| Formula | Symmetry | Method | Remark | Result |
|---|---|---|---|---|
| SrCaAg intermetallic | I4mm | r2SCAN | - | reflectance dip wavelength 460 nm; dip reflectivity R_dip 47 % |
| rubidium sodium silicide (RbNa2Si17) | Fd-3m | r2SCAN | - | principal EFG component V_zz at the Rb site 0.00 ×10²¹ V/m²; principal EFG component V_zz at the Na site -0.23 ×10²¹ V/m²; Na quadrupolar asymmetry parameter η_Q 0.00; Na quadrupolar coupling constant C_Q (absolute value) 0.578 MHz; Na NQR frequency ν_NQR (highest line) 0.289 MHz |
| V6Mo intermetallic | C2/m | r2SCAN | metallic, and in good metals electrons carry most of the heat | B/G ratio 3.43; longitudinal speed of sound 5.57 km s⁻¹; transverse wave speed c_T 2.55 km s⁻¹; v_m 2.88 km s⁻¹; T_Debye 358 K; minimum lattice thermal conductivity κ_min 1.0 W/(m·K) |
| BaGa7 intermetallic | C2/m | r2SCAN | - | width of the hyperbolic frequency range 0.00 eV; absorptive part ε_2 of the interband dielectric function averaged from 800 to 2500 nm 56 |
| thallium calcium lanthanum chloride (TlCaLaCl6) | P-31c | r2SCAN+rVV10 | - | principal EFG component V_zz at the La site 3.64 ×10²¹ V/m²; La quadrupolar asymmetry parameter η_Q 0.00; La quadrupolar coupling constant C_Q (absolute value) 18.1 MHz; La NQR frequency ν_NQR (highest line) 3.89 MHz; principal EFG component V_zz at the Cl site -2.95 ×10²¹ V/m²; Cl quadrupolar asymmetry parameter η_Q 0.25 |
| ordered In0.5Al0.5Se | C2/c | r2SCAN+rVV10 | - | conduction-band effective mass 0.24 m0 |
| Ta7(P2O7)8 | P-1 | r2SCAN | - | density of electronic states at ε_F 0.092 per eV per atom |
| Sc2PtZn | P4/mmm | r2SCAN | - | formation energy from the elements -0.9 eV/atom |